Computed values

At the rev-vdW-DF2//r²SCAN+rVV10 level, the ligand transfer F* + HI → I* + HF, which hands I to a top Sc atom (originally bonded to 5 F) on ScF3(100) at its fivefold site (1.62 nm² cell) (remark: r2SCAN+rVV10 missed its lab check on barriers; a barrierless path may exist; a higher saddle may lie on the way; a more strongly bound state lies off this path; the saddle covers only a later part of the step; the saddle may be that of another motion) shows an effective barrier including desorption, defined as the largest rise from any state to a later state of 0.81 eV.
According to r²SCAN+rVV10, layered hexagonal Zn0.67Mg0.33O with its layers held flat and S on 2.08% of the anion sites (fully relaxed, single Zn32Mg16O47S SQS) has a S effective coordination number of 4.9 and an average bond length of S of 2.271 Å.
According to rev-vdW-DF2, the band of the rock of CH3 bonded to Si (the highest in wavenumber of 3 such; 3 modes per cell) at the reacting site after the step O-H* + SiMe3(NMe2) → O-SiMe3* + HNMe2 on (0001)-oriented β-Si3N4 with 6.0 OH and 6.0 NH surface species per nm² (1.5 nm² supercell) (remark: not checked against measurements; the product may have lower forms) has an absolute IR intensity A per cell (E-field perpendicular to the surface) of 60 km/mol.
According to HSE06 on r²SCAN+rVV10 geometries, m-phase ZrO2 (P21/c) containing calcium at 3.12% and tungsten at 3.12% of all cations (fully relaxed, single Zr30CaWO64 SQS) (remark: not checked against measurements) has an energy relative to the polar orthorhombic Pca2_1 phase of -54.8 meV per formula unit.
According to HSE06-D3//r²SCAN+rVV10, SiH2(NHtBu)2 adsorbed on Si0.5Ge0.5(100), with OH on each dimer's Si and H on its Ge, on alternate sides of the row (0.41 intact molecules per nm²) (remark: not checked against measurements; one random arrangement of the alloy) has an E_ad (negative values indicate attraction to the surface) of -1.12 eV.
At the LAK with a full core hole on r²SCAN geometries level, an O atom (neighbours Ga at 1.85 Å (which has 4 O), Ga at 1.96 Å (5 O), In at 2.09 Å (6 O)) in amorphous In-Ga-Zn oxide (In:Ga:Zn = 2:2:1) (defect-free, quenched sample 6, 1 eV broadening, energy scale calibrated to ZnO's measured peak) (remark: not checked against measurements; a learned potential made the glass) shows an O K-edge absorption intensity at the top of peak 1 of 4 (as a cross section) of 1.10 Mb, a peak absorption cross section at the oxygen K edge (2nd peak out of 4) of 0.82 Mb, an absolute height of the 3rd of 4 oxygen K-edge absorption peaks of 0.65 Mb and a maximum cross-section of the 4th of 4 peaks in the O K-edge absorption spectrum of 0.39 Mb.
At the HISS level, a Si dangling bond back-bonded to three N atoms near the Si3N4/GaN(1-100) interface (5.0 Å deep in a-Si3N4, measured from interface 2) (remark: one site in one model; the same calculation in HSE06 missed its lab check) shows an effective electron correlation energy, U_eff, of the defect in charge state 0 of -0.05 eV.
According to r²SCAN+rVV10, the reaction O-Zr(C5H5)(NMe2)2* + H2O → O-Zr(C5H5)(NMe2)(OH)* + HNMe2 (co-reactant's ligand exchange; following O-H* + ZrCp(NMe2)3 → O-Zr(C5H5)(NMe2)2* + HNMe2; the grafted Zr is bonded to one O and one OH of the surface) on amorphous HfO2 with 6.7 OH per nm² (1.19 nm² cell) (remark: not checked against measurements; one patch of a glass that a learned potential made) has an initial-state adsorption energy ΔE_ads (negative if energetically favourable) of -0.91 eV, a final-state energy with the by-product desorbed, referenced to the isolated reactants of -0.44 eV, a reaction energy from separated reactants to separated products at the most favorable site found of -0.92 eV, a ΔE (separated reactants → adsorbed products, before desorption) of -0.64 eV and a ΔE_des (gaseous product) of 0.20 eV.
According to DFT (r2SCAN), an In atom (bonded to 5 O; 2.85 Å from the defect) at interstitial H (charge -1; as H on metal; nearest metals In at 2.0 Å, In at 2.1 Å, In at 2.8 Å, In at 3.0 Å and Zn at 3.0 Å) in amorphous In-Zn mixed oxide with a molar In-to-Zn ratio of 2:1 (remark: such values missed their lab check, which had only other elements; a learned potential made the glass; usually not the lowest form at this charge; includes a lasting rearrangement of the glass) has a C_Q(¹¹⁵In) of 154 MHz and a quadrupolar asymmetry parameter η_Q of 0.55.
At the hybrid DFT (HSE06) level, the (V_{O} + H_{i}) complex in theta-Al2O3 (space group No. 12) (charge 0, spin 1/2, on the O site with 3 Al at a mean 1.79 Å, about Cs symmetry, nucleus: Al with 3 O at 1.76 to 1.80 Å and 1 H at 1.93 Å, with the most spin, mean of 2 alike) (remark: this charge is never the stable one; the isotropic part lacks core polarization) shows a ²⁷Al isotropic hyperfine coupling constant of 425 MHz and a b(²⁷Al) = (A_∥ − A_iso)/2 of 26.0 MHz.
At the rev-vdW-DF2 level, the band of the Si-O stretch of OH bonded to Si (mixed with the motion of the slab's own bonds; 2 modes per cell) at the reacting site after the step O-H* + Si(nPr)Cl3 → O-Si(nPr)Cl2* + HCl on hydroxylated (101) face of α-cristobalite SiO2 with 4.9 OH nm⁻² present as single silanols (1.6 nm² supercell) (remark: not checked against measurements; the product may have lower forms) shows an absolute IR intensity A per cell (E-field perpendicular to the surface) of 32 km/mol.
At the DFT (r2SCAN) level, a C_{O} center in bixbyite Sc2O3 (remark: this charge state isn't settled) shows a Bader charge of the C atom in charge state +6 of 2.07 e.
At the harmonic transition-state theory on rev-vdW-DF2 level, the SiH3Cl* → SiH3* + Cl* step on a CoSi(100) slab with Co/Si termination and 3.2 Me-amd per nm² already adsorbed (1.56 nm² cell, Me-amd: N,N'-dimethylacetamidinate) (remark: this method missed its lab check on clean surfaces' barriers; the layer rearranges into a lower form than its reference; the layer has a lower arrangement that the search missed) shows a log10 of the reverse rate coefficient in s⁻¹ per surface site at 300 °C, for unit coverages of the reacting species of 0.7.
At the r²SCAN with a full core hole level, an O atom (neighbours Ga at 1.83 Å (which has 4 O), Ga at 1.84 Å (4 O), Zn at 1.97 Å (4 O)) in amorphous Ga-Zn mixed oxide with a molar Ga-to-Zn ratio of 1:2 (no defects, quench #2, broadening = 1 eV, energy calibrated to expt. ZnO peak) (remark: not checked against measurements; a learned potential made the glass) shows an O K-edge absorption intensity at the top of peak 1 of 3 (as a cross section) of 1.07 Mb, a peak absorption cross section at the oxygen K edge (2nd peak out of 3) of 1.00 Mb and an absolute height of the 3rd of 3 oxygen K-edge absorption peaks of 0.49 Mb.
At the DFT (r2SCAN) level, cubic zinc-blende ZnO with 16.7% of the cations substituted by Na and 16.7% by In (fully relaxed, single Zn32Na8In8O48 SQS) (remark: not checked against measurements) shows a lattice constant a of 4.694 Å.
At the r²SCAN+rVV10 level, EtOH adsorbed on amorphous Ta2O5 with 4.7 OH per nm² (0.79 intact molecules per nm²) (remark: not checked against measurements; one small patch, and a learned potential made the glass; the surface is metastable, as it has a lower form) shows an E_ad (negative values indicate attraction to the surface) of -1.04 eV.
At the r²SCAN on HSE06 geometries level, Sr on Hf's site next to Ta on Hf's site in HfZrO4 (space group Pc) (polar orthorhombic phase, Hf and Zr in alternate (001) planes, charge -2, spin 1/2, about C1 symmetry, nucleus: Hf with 7 O at 2.03 to 2.26 Å, 3.75 Å from the atom with the most spin) (remark: hardly checked against measurements for such a metal; the isotropic part lacks core polarization) shows an A_iso(¹⁷⁷Hf) of 1.96 MHz and an axial part (A∥ − A_iso)/2 of the ¹⁷⁷Hf hyperfine tensor of 0.40 MHz.
According to DFT (r2SCAN), the 24 Zn atoms in amorphous Ga-Zn mixed oxide with a molar Ga-to-Zn ratio of 2:1 (melt-quench model no. 7, without defects) (remark: such values missed their lab check; a learned potential made the glass) has an average magnitude of the ⁶⁷Zn quadrupole coupling constant C_Q over all Zn atoms of 25.5 MHz, a magnitude of the ⁶⁷Zn quadrupole coupling constant C_Q averaged over the 21 atoms with 4 O nearest neighbors of 26.4 MHz and a magnitude of the ⁶⁷Zn quadrupole coupling constant C_Q averaged over the 3 atoms with 5 O nearest neighbors of 19.4 MHz.
According to DFT (r2SCAN), Ir self-diffusion along the coincidence interface of Ir(111) with Ti-terminated TiN(111) (16:13 coincidence cell, rotation angle 13.9°, TiN strained by 0.8% and 0.8%) (remark: this method missed its lab check; an idealized interface; metastable, as the host can rebuild around the defect) has a V_Ir migration barrier along [-101] of 2.33 eV and a V_Ir migration barrier along [1-21] of 2.33 eV.
At the harmonic transition-state theory on r²SCAN+rVV10//rev-vdW-DF2 level, H transfer from adsorbed CHOH to the Si/Ti-terminated C54-TiSi2(131) surface (unit cell with a < b < c) to give HCO* and H* (remark: the same calculation in rev-vdW-DF2 missed its lab check on barriers) shows a base-10 logarithm of the forward reaction rate constant in s⁻¹ at 200 °C of 7.9, a base-10 logarithm of the forward reaction rate constant in s⁻¹ at 300 °C of 8.7, a base-10 logarithm of the forward reaction rate constant in s⁻¹ at 400 °C of 9.3 and a log10 of the reverse rate coefficient in s⁻¹ per surface site at 300 °C, for unit coverages of the reacting species of 1.4.
At the r²SCAN+rVV10 level, one Ar atom in non-crystalline Y2O3 (transition-state structure in one cell's limiting constriction, whose centre lies 1.71 Å from the nearest atom of the undistorted network, shortest contact 2.61 Å from guest Ar to host O) (remark: a learned potential made the glass; bonds of the glass change; a lower path may be missing) shows a harmonic wavenumber ν̃ of the highest-frequency guest mode in a rigid glass matrix of 300 cm⁻¹ and a harmonic vibrational frequency of the guest's 2nd highest mode with the glass atoms frozen of 210 cm⁻¹.
According to DFT (r2SCAN), the (V_{As} + H_{i}) complex in zinc-blende AlAs (space group No. 216) (charge 0, C2v symmetry, local vibrational mode: the 3rd highest of 7, a bend or wag of H across its bonds to Al and Al) (remark: the cell may be too small; may depend on the cell's size and k-points) has a harmonic frequency of 683 cm⁻¹ and a harmonic wavenumber with deuterium substituted for the hydrogen atom of the defect of 493 cm⁻¹.
At the HSE06 ΔSCF on r²SCAN+rVV10 geometries level, a surface O atom (bonded to H and 2 Zr, and to Zr of the adsorbate; level with the adsorbate-free surface's top heavy atom) beside the adsorbed product of the step O-H* + Zr(NMe2)4 → O-Zr(NMe2)3* + HNMe2 on OH-terminated m-ZrO2(001) (7.5 bridging OH nm⁻²) (adsorption density 0.93 nm⁻²) (remark: its lab check passed, but had no case like this; the product may have lower forms) shows an O 1s BE (vs. E_vac of the adsorbate-free surface, one-point calibration to experiment) of 536.92 eV and an O 1s core-level shift with respect to the substrate line of 1.87 eV.
At the DFT (r2SCAN) level, Zr at the coincidence interface of Mo(110) with bcc Ta(110) (one solute atom per 0.63 nm², matched at 9:8 surface cells, rotated by 19.5°, Ta strained by 1.1% and 1.1%) (remark: this method missed its lab check; an idealized interface, with no sites tried inside the Ta; an atom of the conductor has entered the other material) shows a solute-induced change in the work of separation per solute atom in the Rice-Wang model, solute on the Ta side after fracture (negative = embrittling) of 0.41 eV and an areal change in interface separation energy caused by the solute, solute left on the Ta surface of 0.10 J/m².
According to HSE06 on r²SCAN geometries, an In atom (bonded to 5 O at 2.08 to 2.23 Å) in amorphous In2O3 (defect-free, quenched sample 7) (remark: such values missed their lab check, which had only other elements; a learned potential made the glass) has a C_Q(¹¹⁵In) of 293 MHz.
According to rev-vdW-DF2, silicon interstitial in the subsurface region of θ-CuAl2(001) (Al-terminated) (Si: 1.4 at./nm², strongest-binding site 2.15–5 Å deep) (remark: metastable, as a structure with a displaced host atom lies lower) has a wavenumber ν̃ of the lowest of three localised silicon vibrations in a static lattice of 200 cm⁻¹, a wavenumber ν̃ of the second highest of three localised silicon vibrations in a static lattice of 315 cm⁻¹ and a highest of the three vibrational frequencies of Si (host atoms fixed) of 328 cm⁻¹.
According to HSE06 on r²SCAN geometries, a Ga atom (neighbours O at 1.87, 1.91, 1.92 and 1.99 Å; H at 1.80 Å; nearest metal Zn at 2.84 Å; 1.8 Å from the defect) at interstitial H (charge -1; as H on metal; nearest metals Ga at 1.8 Å, In at 1.9 Å, Ga at 2.6 Å, In at 2.8 Å and Zn at 3.5 Å) in a-InGaZnO4 model prepared by cooling at 3 K/ps (remark: such values missed their lab check; a learned potential made the glass; usually not the lowest form at this charge; includes a lasting rearrangement of the glass) has a ⁷¹Ga NMR quadrupolar coupling parameter C_Q of 12.2 MHz and a quadrupolar asymmetry parameter η_Q of 0.77.
According to r²SCAN on HSE06 geometries, the (Zr_{Al} + H_{i}) complex in wurtzite AlN (charge +1, spin 1/2, about Cs symmetry, nucleus: Zr with 5 N at 2.04 to 2.90 Å and 1 H at 2.09 Å, part of the defect, 2.09 Å from the atom with the most spin) (remark: this charge is never the stable one; the isotropic part is numerically unsure by about 3 MHz; the isotropic part lacks core polarization; in a test radical the isotropic part was over 25% off the all-electron value) has an isotropic hyperfine parameter a for zirconium-91 of 7.43 MHz.
According to hybrid DFT (HSE06), a Fe_{In} center in cubic InP (space group No. 216) (charge -1, spin 2, about D2d symmetry, nucleus: In with 4 P at 2.54 to 2.57 Å, 4.13 Å from the atom with the most spin, mean of 8 alike) (remark: the isotropic part lacks core polarization) has an isotropic part of the ¹¹⁵In hyperfine interaction of 11.1 MHz and an axial hyperfine parameter b for indium-115 (with A∥ = a + 2b) of 0.61 MHz.
At the LAK on r²SCAN geometries level, an H atom (neighbours In at 1.89 Å (which has 4 O), In at 2.02 Å (5 O); nearest O at 2.63 and 2.65 Å; H at 2.17 Å) at two interstitial H from a split H2 (charge 0; as one H on metal and a hydroxyl; the metals nearest to either H are In at 1.9 Å, In at 2.0 Å, In at 2.5 Å, In at 2.6 Å and In at 2.7 Å) in In-Ga-Zn oxide (amorphous, 10:1:1 metal atomic ratio) (remark: such values missed their lab check, which had only other elements; a learned potential made the glass) shows a C_Q(²H) of 0.057 MHz and a quadrupolar asymmetry parameter η_Q of 0.12.
At the r²SCAN with a full core hole level, an O atom (neighbours Zn at 2.02 Å (which has 5 O), Ga at 2.07 Å (5 O), In at 2.15 Å (5 O), In at 2.25 Å (6 O)) in In-Ga-Zn oxide (amorphous, 2:1:3 metal atomic ratio) (no defects, quench #2, broadening = 1 eV, energy calibrated to expt. ZnO peak) (remark: such values missed their lab check; a learned potential made the glass) shows an onset energy of the oxygen K-edge NEXAFS spectrum at the 0.25 Mb level of 531.81 eV, an O K-edge XAS centroid (528–548 eV) of 538.32 eV, a location of the 1st of 3 maxima in the O K-edge absorption cross-section of 534.4 eV, an energy of the 2nd of 3 maxima in the oxygen K-edge X-ray absorption spectrum of 537.9 eV and an O K-edge absorption peak energy (3rd of 3 peaks) of 541.2 eV.
At the ωB97M-V/SMD//B3LYP-D4 level, the first transition state in the aqueous cleavage of the Si-Si bond of SiH2F-SiH3 (a cluster model of silicon) by HF2⁻ with NH4⁺ (3 further explicit waters, etchant at 1 mol/L, its parts already together, associative path; at this point: Si-F forms and 2 H transfers) shows a Wiberg bond index of the Si–Si bond to the leaving group of 0.98, an IAO partial charge of the central Si of 0.89 e, a partial charge on the leaving silicon from intrinsic atomic orbital analysis of 0.36 e and a Wiberg bond order of the Si–F bond being formed of 0.13.